Calculated properties

PBEsol ΔSCF on HSE06 geometries gives an O atom (bonded to 3 Al at 1.81 to 1.96 Å; 4.8 Å from the defect's centre; 4.0 Å into the amorphous Al2O3 from the interface at the C face (000-1) of 4H-SiC) at an O vacancy (charge 0; 1.8 Å into the amorphous Al2O3 from the interface at the C face (000-1) of 4H-SiC) in a stack of Al₂O₃-covered 4H-SiC(0001) (remark: atoms' shifts narrowly missed their lab check; one small model of the interface) an O 1s chemical shift relative to the same atom in the absence of the defect of 0.09 eV, an O 1s ΔBE, initial-state part (with defect minus without, same atom) of 0.08 eV and a screening part of the defect-induced O 1s core-level shift (same atom, with vs. without the defect) of 0.01 eV.
G0W0@ωB97X-D3(BJ)//ωB97X-D3(BJ) gives gaseous ZnMe(SiH3) (name: methyl(silyl)zinc) (remark: not checked against measurements) an IE of occupied level 8, numbered from the top with degenerate levels merged of 21.8 eV.
r2SCAN gives gold on the germanium site (Au(Ge)) in argutite (germanium dioxide) (in its lowest form at each charge) (remark: not checked against measurements) a defect relaxation volume for q = 0 of 10.2 Å³.
PBEsol predicts that F diffusion along the Σ13 (510)[001] symmetric tilt grain boundary in bcc Mo (remark: the same calculation in r2SCAN missed its lab check) has a barrier to interstitial diffusion of F along [001] of 0.48 eV and a barrier to interstitial diffusion of F along [15̄0] of 2.81 eV.
HISS predicts that the gold–gallium complex (Au(Si)–Ga(Si)) in silicon-I (net spin 1 μB at charge -1 and 0 μB at charge -2) (remark: such values missed their lab check) has a free-to-bound emission linewidth at 0 K (hole capture in charge state -2) of 0.12 eV.
HSE06 predicts that nitrogen on the oxygen site (N(O)) in hexagonal lanthanum oxide in P3̄m1 (net spin 0 μB at charge +7 and 1 μB at charge +6, in a metastable form at charge +7) (remark: it has rearranged away from the named sites; a lower electronic state was found; one charge is never the lowest (negative U); an unsure charge correction; one charge would lose its carrier to a band; the host also self-traps holes; such energies were too low in their lab check) has an E_opt (vertical), hole photoionization to the valence band from charge +7 of 1.58 eV.
r2SCAN+rVV10 gives a bilayer of GaSe-type GaInS2 (S-Ga-In-S from the bottom) on SnSe2 in AbC AbbA stacking (sites lettered from the bottom, anions in capitals, strained to a common lattice) (remark: not checked against measurements) a van der Waals gap (distance between facing atomic planes) of 3.130 Å, a ΔV (top vacuum − bottom vacuum) of -325.5 mV, an interlayer C-mode frequency (rigid-layer approximation) of 15.3 1/cm, a layer-breathing mode (LBM) frequency for rigid layers of 26.5 1/cm and an electron transfer from the bottom layer to the top layer of -0.50 ×10¹² cm⁻².
HSE06 predicts that the calcium–zinc complex (Ca(Ga)–Zn(Ga)) in α-gallium nitride (in its lowest form at each charge) (remark: the pair may not be bound; its two charges lie on unlike sites or axes; not checked against measurements) has a CTL (-1/-2) referenced to the valence band edge, cell volume changed hydrostatically by -1.5% of 1.398 eV, a CTL (-1/-2) referenced to the valence band edge, cell volume changed hydrostatically by +1.5% of 1.357 eV, an ε(-1/-2) − E_VBM at -2% biaxial (001) strain of 1.334 eV, an ε(-1/-2) − E_VBM at +2% biaxial (001) strain of 1.280 eV, a CTL (-1/-2) from the valence band edge at -1% strain, [100] uniaxial loading, most favourable orientation of 1.330 eV and a CTL (-1/-2) from the valence band edge at +1% strain, [100] uniaxial loading, most favourable orientation of 1.348 eV.
HSE06 ΔSCF on r2SCAN+rVV10 geometries gives a surface Ge atom (bonded to H and 3 Ge; 0.4 Å below the adsorbate-free surface's top heavy atom) beside reacted HI (split into I (on Ge) and H (on Ge)) on bare Ge(100) in the p(2×2) buckled-dimer reconstruction (coverage 0.78 per nm²) (remark: its lab check passed, but had no case like this; a 3p hole stands in for the 3d one; other products may be lower) a Ge 3d5/2 binding energy (referenced to the vacuum level of the adsorbate-free surface, calibrated to one measured line) of 34.04 eV and a Ge 3d5/2 chemical shift referenced to the substrate's own Ge 3d5/2 line of 0.22 eV.
G₀W₀@r2SCAN + r2SCAN relaxation energies predicts that bismuth on the boron site (Bi(B)) in zinc-blende boron arsenide (remark: spin-orbit coupling matters here, and is left out; not converged with the cell's size; not checked against measurements) has a (2+/+) level relative to the valence band maximum of 0.71 eV and a (+/0) level relative to the valence band maximum of 1.25 eV.
PBEsol on rescaled r2SCAN geometries gives vacancy-trapped sulfur in W (tungsten) in Pm3̄n (the lowest of the inequivalent W sites, vacancies in equilibrium, under 1 bar each of H2S and H2, if no compound forms) (remark: not checked against measurements) a log10 of the sulfur solubility (atoms per host atom) at 100 °C of -26.6, a log10 of the sulfur solubility (atoms per host atom) at 400 °C of -15.6 and a log10 of the sulfur solubility (atoms per host atom) at 800 °C of -10.4.
r2SCAN ΔSCF gives a hydroxyl's O at interstitial H (charge +1) in amorphous 2:1:1 indium-gallium-zinc oxide (remark: a learned potential made the glass; without the cell's charged background, about 0.2 eV higher per unit of positive charge; some sites aren't minima in HSE06; some sites include a lasting rearrangement of the glass) a ΔEB(O 1s) relative to the O average in the defect-free film (mean of 33 sites) of 1.61 eV, a minimum ΔEB(O 1s) over 33 sites, referenced to the mean for O in the defect-free film of 0.73 eV, an O 1s core-level binding energy shift relative to the O average in the defect-free film (maximum over 33 sites) of 2.35 eV, a mean core-level binding-energy shift ΔEB of O 1s (7 sites bonded to 2 In and 1 Zn, zero at the O average of the defect-free film) of 1.49 eV and an O 1s core-level shift (CLS) averaged over the 8 sites with 3 In as bonded neighbours and referenced to the mean O binding energy in the defect-free film of 1.69 eV.
r2SCAN predicts that Zn_Si point defect close to the interface of amorphous SiO₂ on amorphous InGaZnO₄ (0.5 Å into the amorphous SiO2 from interface 2, at a site bonded to 4 O, Fermi level at the VBM of amorphous InGaZnO4, against hcp Zn and Si) (remark: one site in one model; includes a wider rearrangement of the stack; not converged with the cell's size; not checked against measurements) has a formation energy (q = -1) of 7.77 eV and a formation energy (q = -2) of 8.37 eV.
r2SCAN on HSE06 geometries gives Sn on Ga's site next to a vacancy of Ga in zinc-blende GaAs in F-43m (charge -1, spin 1/2, about C1 symmetry, nucleus: As with 4 Ga at 2.45 to 2.48 Å, 4.07 Å from the atom with the most spin, the higher in isotropic coupling's size of 2 such) (remark: probably depends on the cell's size; sensitive to the k-mesh; the isotropic part lacks core polarization; in a test radical the isotropic part was over 25% off the all-electron value) a ⁷⁵As isotropic hfcc of 25.6 MHz and a b(⁷⁵As) (anisotropic hf term, A∥ = a + 2b) of 18.9 MHz.
PBEsol on HSE06 geometries gives the lanthanum–nitrogen complex (La(Zr)–N(O)) in ZrSiO₄ (zirconium silicate) in I4₁/amd (charge +1, spin 1/2, about C1 symmetry, nucleus: Zr with 8 O at 2.08 to 2.33 Å, 4.25 Å from the atom with the most spin) (remark: a lower, rearranged state exists; the isotropic part is numerically unsure by about 3 MHz; the isotropic part lacks core polarization) an isotropic hyperfine parameter a for zirconium-91 of -11.3 MHz.
PBE0-D3(BJ)//ωB97X-D3(BJ) gives the gas-phase reaction between RuOF₄ and SiH₂Cl₂ yielding the addition product Ru(SiH₂ClO)ClF₄ (remark: not checked against measurements; spin-contaminated; part of the path wasn't followed, so the barrier may be higher) a 298 K activation enthalpy for the singlet channel measured from the separated-reactant asymptote of 124.3 kJ/mol.
r2SCAN+rVV10 predicts that an α-In₂Se₃-type Ga₂Se₃ monolayer (at -4% biaxial strain, uniform polarization reversal at fixed lattice, starting with the fourfold metal below and sixfold above, s is the path length over all atoms) (remark: not checked against measurements) has a change in electrostatic potential from the vacuum below to the vacuum above at s = 2.1 Å along the path of 0.00 V.
r2SCAN on r2SCAN+rVV10 geometries gives a surface In atom (bonded to 5 O; 1.5 Å below the adsorbate-free surface's top heavy atom) beside the adsorbed product of the step O-H* + GaMe3 → O-GaMe2* + CH4 on In₂O₃(111) (bixbyite, hydroxylated, bridging OH: 3.4 nm⁻²) (coverage 0.56 per nm²) (remark: the product may have lower forms) a ground-state q_Bader(In) of 1.88 e and a q_Bader(In) with the core hole (hole charge included) of 2.28 e.
rev-vdW-DF2 gives the reaction 3 MoO2Br2(g) + 12 SiH3Cl(g) → MoSi2(s) + 2 MoOBr3(g) + 6 SiCl2(g) + 4 SiO(g) + 18 H2(g) (remark: this method missed its lab check, putting depositions too far uphill) a reaction energy (electronic) of 11.82 eV, a reaction free energy ΔG(T = 200 °C, pi = 1 bar for each gas) of 1.84 eV, a reaction free energy ΔG(T = 300 °C, pi = 1 bar for each gas) of -0.03 eV and a reaction free energy ΔG(T = 400 °C, pi = 1 bar for each gas) of -1.91 eV.
DD-r2SCAN gives osmium on the aluminum site (Os(Al)) in wurtzite aluminum nitride (net spin 3 μB at charge -2 and 2 μB at charge -3) (remark: such values missed their lab check) a free-to-bound emission linewidth at 0 K (hole capture in charge state -3) of 0.47 eV.
ωB97X-D3(BJ) gives gaseous SeMe(NEt2) (name: (diethylamido)(methyl)selenium) a Hirshfeld charge on Se of 0.09 e, a q_Hirshfeld(CH₃) of 0.00 e and a Hirshfeld charge on the NEt2 ligand of -0.08 e.
LDA predicts that HfO₂:(La,Ta) in the polar Pca2₁ phase, on 6.25% and 6.25% of cation sites respectively ((001) film at -2% biaxial strain, one quasi-random Hf28La2Ta2O64 cell, lowest unconstrained path found for polarization reversal in 32 formula units) (remark: not checked against measurements) has an energy barrier for polarization reversal of 33.8 meV per formula unit.
rev-vdW-DF2 gives atomic B on the Ni-terminated δ-Ni2Si(100) surface (axes b < a < c, 1.9 B atoms/nm², most stable site) a maximum host-atom displacement of 0.48 Å and a lattice distortion energy of the host of 0.51 eV.
r2SCAN-D4/SMD//B3LYP-D4 predicts that hydrolytic cleavage of the silicon–oxygen bond of the SiO₂ model compound Si(OSiH₃)F₂-OSiH₃ by H₃O⁺ in aqueous acid (1 further explicit water, etchant at 1 mol/L, associative path) (remark: this method missed its lab check; with so few waters the separated reactants lie too high, so the etchant seems too reactive) has a Gibbs free energy of association of the separated reactants into the reactant complex at 25 °C of 40.4 kJ/mol, a ΔG(INT1, adduct) at 25 °C relative to separated reactants of 89.1 kJ/mol, a Gibbs free energy of the second transition state (H transfer) relative to the separated reactants at 25 °C of 104.9 kJ/mol, a G_rel of intermediate 2 (adduct, 25 °C, reference: reactants at infinite separation) of 92.7 kJ/mol, an Int3 adduct free energy vs. free reactants (25 °C) of 93.3 kJ/mol and a ΔG(separated reactants → H-transfer TS3) at 25 °C of 102.0 kJ/mol.
r2SCAN+rVV10//rev-vdW-DF2 gives OH adsorbed on Si-terminated Mo₃Si(110) with 14.8 × 10¹⁴ atoms/cm² of predeposited Si (1.35 nm² cell) (remark: the same calculation in rev-vdW-DF2 missed its lab check on clean surfaces; the layer has a lower arrangement that the search missed) a formation energy relative to H₂O(g) and H₂(g) of -0.99 eV and a ΔE_ads relative to the clean surface (positive = weaker adsorption) of -0.16 eV.
HSE06 ΔSCF on r2SCAN geometries predicts that a Ga atom (neighbours O at 1.81, 1.83 and 1.88 Å; H at 1.56 Å; nearest metal Ga at 2.78 Å; 1.56 Å from the defect) at interstitial H (charge -1; as H on metal; nearest metals Ga at 1.6 Å, Ga at 2.3 Å, Ga at 2.5 Å, Ga at 2.7 Å and Ga at 3.0 Å) in amorphous 2:3:1 indium-gallium-zinc oxide (remark: not checked against measurements; a learned potential made the glass; usually not the lowest form at this charge; without the cell's charged background, about 0.2 eV higher per unit of positive charge) has a Ga 2p core-level binding energy shift relative to the Ga average in the defect-free film of -0.50 eV.
rev-vdW-DF2 on r2SCAN+rVV10 geometries predicts that the reaction Si-O + CH3OH → Si-OCH3 + H-O of one molecule with one Si-O bond in amorphous La2Si2O7 (at one 1.62 Å bond picked for a low transition state, with the attacked Si bonded to 4 O, and the leaving O to 1 Si and 2 La at angles of 85° and 125° to the bond) (remark: barely checked against measurements; a learned potential made the glass; other bonds change too; probably about 0.2 eV too low, to judge by coupled cluster on molecules; the search is unsure in glasses with a metal) has a transition-state energy relative to the gas-phase molecule and pristine glass of 0.08 eV.
r2SCAN+rVV10 predicts that the reaction Ta(NtBu)(NEt2)3 → Ta(NtBu)(NEt2)2* + NEt2* (dissociative adsorption) on clean TiN(100) (1.16 nm² cell) (remark: not checked against measurements) has an E_ads of the unreacted molecule (negative = bound) of -2.93 eV, a product energy referenced to the separated reactants of -2.27 eV and a best-site reaction energy, separated reactants to product (best of the sites found) of -2.88 eV.
r2SCAN ΔSCF on r2SCAN+rVV10 geometries predicts that a surface Si atom (bonded to H and 3 N; 0.2 Å below the adsorbate-free surface's top heavy atom) beside reacted AsH3 (split into AsH (on N and Si), H (on Si) and H (on N)) on bare β-Si3N4(0001) (coverage 0.67 per nm²) (remark: its lab check passed, but had no case like this; the surface is metastable, as it has a lower form; other products may be lower) has a Si 2p3/2 binding energy (referenced to the vacuum level of the adsorbate-free surface, calibrated to one measured line) of 107.00 eV, a Si 2p3/2 chemical shift referenced to the substrate's own Si 2p3/2 line of 0.19 eV, an initial-state contribution to the substrate-referenced silicon 2p3/2 binding-energy shift of 0.04 eV and a final-state (screening) contribution to the Si 2p3/2 binding energy shift from the substrate line of 0.15 eV.
r2SCAN ΔSCF on r2SCAN+rVV10 geometries predicts that an N atom (in C6H19N3OTa; bonded to 2 C and Ta; one of 3 alike) of the adsorbed product of the step O-Ta(NMe2)4* + H2O → O-Ta(NMe2)3(OH)* + HNMe2 (earlier: Ta(NMe2)5 binds at O-H and loses NMe2 as HNMe2) on amorphous Ta₂O₅ surface at a coverage of 4.7 OH per nm² (coverage 0.79 per nm²) (remark: not checked against measurements; one small patch, and a learned potential made the glass; the surface is metastable, as it has a lower form; the product may have lower forms) has a core-level N 1s binding-energy shift relative to N bonded to 2 C and Ta in gaseous Ta(NMe2)5, a mean over 5 such atoms of -0.01 eV, an initial-state effect on the N 1s CLBE shift, referenced to N bonded to 2 C and Ta in Ta(NMe2)5 vapor, mean over 5 such atoms of 0.81 eV and a final-state effect in the N 1s core-level binding energy shift with respect to N coordinated to 2 C and Ta in gas-phase PDMAT, averaged over 5 such atoms of -0.82 eV.
LAK on r2SCAN geometries predicts that an O atom (bonded to 3 In and 1 Ga; 3.69 Å from the defect) at interstitial H (charge -1; as H on metal; nearest metals In at 1.7 Å, In at 2.3 Å, Ga at 3.0 Å, In at 3.1 Å and Ga at 3.1 Å) in indium gallium oxide (amorphous, 1 In per 2 Ga) (remark: such values missed their lab check; a learned potential made the glass; usually not the lowest form at this charge) has a ¹⁷O NMR quadrupolar coupling parameter C_Q of -2.33 MHz.
PBEsol predicts that SiC (silicon carbide) in F4̄3m (in shear on (110) along [1-10], other stresses relaxed) (remark: the same calculation in r2SCAN missed its lab check; another distortion may set in much earlier) has a theoretical shear strength at the first true-stress peak of 36.2 GPa.